First-principles data

When tetragonal Fr5HF4(110) (I4/m, tetragonal) (13.7 Å thick layer) is calculated with HSE12+SOC (remark: doubtful: it includes the strain energy of another functional's geometry), the surface formation energy is 0.2 J/m².
When B2 PdCu (Pm-3m) is calculated with LDA (remark: doubtful: the average over energy may be far from the value at the Fermi level itself, and can even change the other way), the density of states within about 0.4 eV of the Fermi energy is 1.089 states/eV per atom.
When SrI2-type europium(II) iodide(010) (14.8 Å thick layer) is calculated with HSE06, the net spin moment is 2.3 μ_B/atom.
When a Mg substitutional on Ni in delta-Al3Ni2 (1 out of 12) is calculated with PBEsol, the lattice parameter a is 4.038 Å, the unit cell dimension c is 4.922 Å, the mean dopant–neighbour distance over the 11 closest atoms is 2.665 Å and the volume change per atom is 3.084 %.
We ran r²SCAN on a neutral missing Ag atom (site 1 of 3) in orthorhombic Ba4Ag3Ga (Pmm2, orthorhombic) (pure-element reservoirs, 32-atom supercell) and found that its formation enthalpy is 0.7 eV.
When a film, in (10-10) orientation, of Hf6ZnSn2 (with a thickness of about 13 Å, orientation given in the ordered crystal's own axes) is calculated with PBEsol (remark: doubtful: the average over energy may be far from the value at the Fermi level itself, and can even change the other way), the density of states within about 0.2 eV of the Fermi energy is 1.052 states/eV per atom.
We ran PBEsol on cubic MgCr5Te8 (F-43m, cubic) and found that its net spin moment is 1.1 μ_B/atom.
We ran SevenNet-l3i5 (machine-learned potential) on Rb2PdPtO4 (Amm2) and found that its mean atomic volume is 23 Å³ per atom.
We ran HSE06 on a neutral missing N atom (site 2 of 2) in rhombohedral Sc2N (R-3m, rhombohedral) (24-atom simulation cell, N-rich chemical potentials) (remark: doubtful: it includes the strain energy of another functional's geometry) and found that its formation enthalpy is 4.6 eV.
We ran HSE06 on the (100) surface of HgZn2Te3 (I-4m2) (8.8 Å film) and found that its average nearest-neighbor distance is 2.649 Å, its film thickness measured between the outermost atomic centers is 7.184 Å and its shortest nearest-neighbor distance is 2.604 Å.
When a Sr substitutional on Ba in tetragonal Ba2Pd4CuSn3 (P-4m2, tetragonal) (1 out of 8) is calculated with r2SCAN+SOC (remark: doubtful: it includes the strain energy of another functional's geometry), the substitutional energy is -0.1 eV.
We ran r²SCAN on a neutral Zn-on-Ni antisite in trigonal Zr3PtNi2Zn3 (P31m, trigonal) (supercell of 27 atoms) and found that its average displacement of first-nearest-neighbor atoms away from the defect site is 0.063 Å and its greatest distance moved by any host atom is 0.104 Å.